Simulation summary

Calculations on Fe4Ge3 [P-3m1] with r2SCAN yield a cell volume per atom of 14 Å³/atom.
Calculations on HfGaN [I4/mmm] with r2SCAN yield a cell volume per atom of 17 Å³/atom.